At the DFT (LDA) level, GeMoTe<sub>3</sub> [R-3] (remark: doubtful: a missing or small moment may come from starting with too little spin, or none) shows a density of states within about 0.2 eV of the Fermi level of 1.117 states/eV per atom and a largest spin moment on one atom of 0.000 μB.
At the DFT (LDA) level, SrScPt<sub>2</sub>Zn [I-4m2] shows a density of states within about 0.2 eV of the Fermi level of 0.495 states/eV per atom.
According to r2SCAN+rVV10+SOC, LaPt<sub>2</sub>Ge<sub>2</sub> [I4/mmm] (cell parameters taken from LaNi<sub>2</sub>Ge<sub>2</sub>) has a density of states within about 0.2 eV of the Fermi level of 0.579 states/eV per atom.
At the MS-PBEl level, BaPt4Mg [F-43m] shows a density of states within about 0.2 eV of the Fermi level of 0.804 states/eV per atom.
At the DFT-PBEsol level, LaFe2C2 [I4/mmm] (+1.5% biaxial strain in the (001) plane) shows a density of states within about 0.2 eV of the Fermi level of 0.664 states/eV per atom, an energy relative to the unstrained cell of 4.189 meV/atom and a mean in-plane stress, positive in tension of 3.817 GPa.
According to optB88-vdW, Ti<sub>3</sub>NiN [Cmcm] has a density of states within about 0.2 eV of the Fermi level of 0.637 states/eV per atom.
According to WC, BaFe<sub>2</sub>PAs [I4mm] has a density of states within about 0.2 eV of the Fermi level of 0.592 states/eV per atom.
At the DFT-r2SCAN level, CaCuO2 [P4/mmm] (+2% uniaxial strain along [100], other dimensions held) shows a density of states within about 0.2 eV of the Fermi level of 0.178 states/eV per atom, a mean Fermi velocity of 6.671 10⁵ m/s, an energy relative to the unstrained cell of 4.486 meV/atom and a uniaxial stress, positive in tension of 5.972 GPa.
At the r2SCAN-L level, lutetium cobalt iridium germanide (LuCoIrGe2) [I-4m2, tetragonal] shows a density of states within about 0.2 eV of the Fermi level of 0.422 states/eV per atom.
At the TM level, V<sub>2</sub>Ir<sub>3</sub>Ga [P4/mmm] shows a density of states within about 0.2 eV of the Fermi level of 0.797 states/eV per atom.
According to PBEsol+SOC, MnFe<sub>7</sub>N<sub>2</sub> [I4/mmm] (remark: not the ground state) has a density of states within about 0.2 eV of the Fermi level of 1.087 states/eV per atom, a largest spin moment on one atom of 2.962 μB and a largest orbital moment on one atom, in size of 0.095 μB.
At the LDA (VWN) level, Mg2NiCu3 [R-3m] shows a density of states within about 0.2 eV of the Fermi level of 0.351 states/eV per atom.